Computed values

SnSbAs₂ in R3m, substitutional cadmium impurity at the antimony site, 1/7 substitution / GAM (remark: doubtful: it includes the strain energy of another functional's geometry) / ΔE_sub: 0.88 eV
CsCl-type PdIn, substitutional scandium impurity at the indium site, 1/16 substitution / PET-OMat-S (machine-learned potential) / ΔE_sub: -1.36 eV
Ge2Si5C in Amm2, N substituting for C, 1 in 4 / PBEsol / ΔE_sub: -1.31 eV
Fe₄Co₂Pt₅Ni₅ in Amm2, substitutional palladium impurity at the platinum site (next to 2 Co, 4 Fe, 2 Ni and 4 Pt), 1/10 substitution / r²SCAN+rVV10 (remark: doubtful: it includes the strain energy of another functional's geometry) / ΔE_sub: 0.29 eV
HfS3 in P21/m, Ge substituting for S (site 3 of 3), 1 in 24 / rVV10 / ΔE_sub: 4.32 eV
ZrMoAl6 in P4/mmm, Hf substituting for Zr, 1 in 4 / HSE06 / ΔE_sub: 0.39 eV
Zn₃Ga₅ in R3̄m, substitutional cadmium impurity at the zinc site, 1/12 substitution / BEEF-vdW (remark: doubtful: it includes the strain energy of another functional's geometry) / ΔE_sub: 0.14 eV
Mg₄Pd₂Sn₅ in P2/m, substitutional antimony impurity at the tin site (site 2 of 3), 1/15 substitution / r2SCAN (remark: doubtful) / ΔE_sub: -0.01 eV
infinite-layer SrCuO₂ in P4/mmm, substitutional barium impurity at the strontium site, 1/8 substitution / PBEsol / ΔE_sub: 0.63 eV
ordered YSc₀.₅In₀.₅N₂ in Pmm2, substitutional phosphorus impurity at the nitrogen site (next to 3 In, 2 Sc and 1 Y), 1/16 substitution / PBEsol / ΔE_sub: 1.68 eV
Ta₂NbMo₅ in I4/mmm, substitutional hafnium impurity at the niobium site, 1/4 substitution / r2SCAN / ΔE_sub: 0.40 eV
Ta4V3Rh in P4/mmm, Mo substituting for V (site 3 of 3), 1 in 12 / optB88-vdW (remark: doubtful: it includes the strain energy of another functional's geometry) / ΔE_sub: -0.39 eV
beta-Lu₂Si₂O₇, substitutional copper impurity at the silicon site, 1/6 substitution / HSE06 / ΔE_sub: 11.33 eV
wurtzite InP in P63mc, Al substituting for In, 1 in 24 / HSE06 (remark: doubtful: it includes the strain energy of another functional's geometry) / ΔE_sub: -0.70 eV
ilmenite NiTiO₃ in R3̄, substitutional magnesium impurity at the nickel site, 1/8 substitution / optPBE-vdW (remark: not the ground state; doubtful: it includes the strain energy of another functional's geometry) / ΔE_sub: -4.65 eV
Hf₄SiN₂ in Cmcm, substitutional aluminum impurity at the silicon site, 1/4 substitution / HSE06 / ΔE_sub: 1.09 eV